First-principles data

Within MACE-MPA-0 (machine-learned potential), monoclinic ordered Sr2Zn0.5Cd0.5O3 (space group C2/m, No. 12) is found to have an average volume per atom of 16 Å³ per atom.
Within r2SCAN, Zr substituting for Ti (next to 1 C and 5 N) in Ti3HfCN3 (space group Amm2) (16.7% Zr) is found to have an a-axis lattice constant of 3.106 Å, a cell length b of 8.779 Å, a c-axis length of 6.206 Å, a mean distance between the dopant and its 6 nearest neighbours of 2.243 Å and a change in cell volume per atom of 3.200 %.
Within PET-OMat-S (machine-learned potential), orthorhombic ordered HgS0.75Te0.25 (space group Pmn21, No. 31) is found to have an enthalpy of formation of -0.1 eV/atom.
Within HSE06, a (110)-oriented tetragonal InNbZr2 surface (space group P4/mmm, No. 123) (t_film = 12.4 Å) (remark: doubtful: it includes the strain energy of another functional's geometry) is found to have a surface energy σ of 1.8 J m-2.
The (010) surface of InMnF3 (space group Ama2) (13.5 Å film) was studied in r2SCAN (remark: not the ground state), where its surface energy σ equals 0.2 J m-2.
cubic AlPd3 (space group Pm-3m, No. 221) was studied in MACE-MPA-0 (machine-learned potential), where its bulk modulus equals 148 GPa.
Within rVV10, a 2D form of monoclinic ordered WS1.5Te0.5 (space group Cm, No. 8) (1 layer thick) is found to have an enthalpy of formation of -0.6 eV/atom.
Within PBEsol, Mn2Al5Cd7 (space group C2) is found to have an enthalpy of formation of 0.1 eV/atom.